trigonal TiScGeN (P-3m1, no. 164); hybrid DFT (HSE06); formation enthalpy -1.30 eV atom⁻¹